Calculated properties

Q: What does PBEsol ΔSCF on HSE06 geometries give for a Si atom (bonded to 4 O at 1.62 to 1.66 Å; 4.8 Å into the amorphous SiO2 from the interface) in a stack of crystalline Si(110) with a nitrided SiO2 overlayer (remark: atoms' shifts narrowly missed their lab check; one small model of the interface; the frozen core made Si's shifts 12% too large in test molecules; includes this model's interface dipole)?
A: The ΔBE(Si 2p) vs. the mean in the Si interior is 3.75 eV, the initial-state contribution to the Si 2p core-level shift relative to the mean line inside the Si is 1.52 eV and the final-state (relaxation) component of the Si 2p chemical shift referenced to the mean peak position inside the silicon is 2.23 eV.